First-principles data

Calculations on Rh on Ga's site in wurtzite GaN (P63mc) (charge +1, spin 1/2, about C1 symmetry, nucleus: N with 3 Ga at 1.94 to 1.99 Å and 1 Rh at 1.98 Å, 1.98 Å from the atom with the most spin) with HSE06 yield a smallest-magnitude principal value of the ¹⁴N hyperfine tensor of 8.98 MHz, a principal component of A(¹⁴N) with the second-largest magnitude of 11.1 MHz, a principal ¹⁴N hyperfine coupling constant of largest magnitude of 31.9 MHz and a core spin-polarisation contribution to the ¹⁴N Fermi contact term of -6.12 MHz.
Calculations on wurtzite ZnO with Cd on 8.33% of the cation sites ((0001) film at -2% biaxial strain, one quasi-random Zn44Cd4O48 cell, uniform polarization reversal through the layered hexagonal structure) with r²SCAN+rVV10 (remark: not checked against measurements) yield a polarisation switching barrier of 345.9 meV per formula unit, a ΔE(reversed − initial), same dopant site occupancy of 0.0 meV per formula unit and a half the switched polarization along c of 92.5 μC/cm2.
With r2SCAN, we obtain for an O atom (bonded to 3 Ga; 2.72 Å from the defect) at an O vacancy with one H 2.3 Å away (charge -1; as H on metal; the missing O was bonded to 3 Ga; the metals nearest to the vacant site are Ga at 1.0 Å, Ga at 1.7 Å, Ga at 3.0 Å, Ga at 3.5 Å and Ga at 3.6 Å) in amorphous Ga2O3 (remark: not checked against measurements; a learned potential made the glass; metals trap two of the electrons; includes a lasting rearrangement of the glass; without the cell's charged background, about 0.2 eV higher per unit of positive charge; with the core hole its sign may differ) an initial-state ΔBE(O 1s) vs. the O mean in the defect-free film of -0.65 eV and an initial-state contribution to the O 1s binding energy shift, referenced to the same atom with no defect present of -0.11 eV.
With r2SCAN, we obtain for an O atom (bonded to 1 Ga and 2 Zn; 3.53 Å from the defect) at interstitial H (charge -1; as a hydroxyl; nearest metals Ga at 2.4 Å, Zn at 2.5 Å, Zn at 2.5 Å, Zn at 2.7 Å and Zn at 2.7 Å) in a-Ga-Zn-O (cation ratio Ga:Zn = 1:2) (remark: not checked against measurements; a learned potential made the glass; metals trap two of the electrons, and in HSE06 such forms are almost never as stable as charge +1; includes a lasting rearrangement of the glass; without the cell's charged background, about 0.2 eV higher per unit of positive charge; with the core hole its sign may differ) an initial-state ΔBE(O 1s) vs. the O mean in the defect-free film of -0.62 eV and an initial-state contribution to the O 1s binding energy shift, referenced to the same atom with no defect present of 0.00 eV.
Calculations on the reaction Zr-O + HBr → Zr-Br + H-O of one molecule with one Zr-O bond in amorphous ZrO<sub>2</sub> network (transition state for one 1.96 Å Zr–O bond chosen for a low TS energy, attacked Zr bonded to 6 O, leaving O bonded to 2 Zr with a bond angle of 146°) with r²SCAN+rVV10 (remark: a learned potential made the glass; other bonds change too) yield a net atomic charge on the attacked Zr (Bader) of 2.62 e, a partial charge (Bader) on the leaving O of -1.33 e, a net Bader charge on the reacting molecule's Br of -0.27 e and a q<sub>Bader</sub>(transferred H) of 0.25 e.
Calculations on a suspended 0.99 nm diameter [010]-oriented nanowire of PdSi (Pnma) (18-atom Pd<sub>9</sub>Si<sub>9</sub> repeat unit, axial transport at 300 K) with PBEsol + non-self-consistent spin-orbit coupling on rescaled r²SCAN geometries (remark: not checked against measurements) yield a ballistic Landauer conductance of 4.52 G₀, a ballistic conductance per unit cross-sectional area of 0.459 ×10¹⁵ S/m², a per-area ballistic conductance ratio (G/A)/(G/A)_bulk of 0.933 and a σ/σ<sub>bulk</sub> in the constant relaxation time approximation with τ = τ<sub>bulk</sub> of 0.601.
With PBEsol, we obtain for wurtzite GaN with 8.33% Ca and 4.17% Nb on the cation sublattice (zero stress, one Ga<sub>42</sub>Ca<sub>4</sub>Nb<sub>2</sub>N<sub>48</sub> special quasirandom structure (SQS)) (remark: the same calculation in HSE06 missed its lab check) a computed bandgap (counting any defect levels) of 1.52 eV.
With TASK on r²SCAN+rVV10 geometries, we obtain for γ-InSe (R3m) with 6.25 % of the In atoms substituted by Cd, i.e. 1.1×10²¹ Cd per cm³ (bulk layered crystal, periodic neutral dopants, site beside 3 Se and 1 In (lower half of its layer, along z), undoped r2SCAN+rVV10 lattice, site symmetry 3m, no SOC) (remark: the same calculation in HSE06 missed its lab check; another form is close in energy, and other methods may prefer it; the mass is rough, as the band is strongly mixed) a m*<sub>h</sub>,opt of 0.706 mₑ and a bare plasma energy of 1.44 eV.
Calculations on a Zn atom (bonded to 3 O and 1 H; to 4 O without the defect; 1.67 Å from the defect) at an O vacancy holding two H (charge 0; as two H on metals; the missing O was bonded to 4 Zn; nearest metals Zn at 1.9 Å, Zn at 1.9 Å, Zn at 2.3 Å, Zn at 2.4 Å and Zn at 3.1 Å) in amorphous In-Zn oxide (In:Zn = 1:5) with r2SCAN (remark: such values missed their lab check; a learned potential made the glass) yield a ⁶⁷Zn NMR quadrupolar coupling parameter C_Q of 23.7 MHz and an EFG asymmetry parameter η of 0.48.
With HISS, we obtain for Mg on Ti's site in anatase TiO2 (I41/amd) (net spin 2 μB at charge +2 and 1 μB at charge +1) (remark: the same atoms are lower as another defect; such barriers missed their lab check, and real ones can be far lower) a classical electron trapping barrier from configuration-coordinate potential energy curves, defect charge +2 before capture of 0.47 eV.
Calculations on (0001)-oriented wurtzite-type AlN between Ru(0001) electrodes at zero bias (8 cation planes thick, hcp Ru strained to fit the film, abrupt single-domain model, with 1/3 N added for each outermost cation at its top interface, polarized away from the top interface) with TASK on r²SCAN+rVV10 geometries (remark: the same calculation in HSE06 missed its lab check) yield a Φ<sub>n</sub> (P pointing away from the interface) of 3.30 eV, an electron injection barrier at the electrode to which the polarization points of 4.03 eV, a hole injection barrier at the electrode from which the polarization points away of 2.73 eV and a p-type Schottky barrier with polarisation pointing towards the interface of 2.00 eV.
Calculations on the V_Si–B complex in VSi<sub>2</sub> (P6<sub>2</sub>22) with PBEsol on rescaled r²SCAN geometries (remark: not checked against measurements) yield a log10 of the vacancy concentration per host atom required to trap 50% of the B at 100 °C of -34.8, a log10 of the vacancy concentration per host atom required to trap 50% of the B at 400 °C of -19.9 and a log10 of the vacancy concentration per host atom required to trap 50% of the B at 800 °C of -13.0.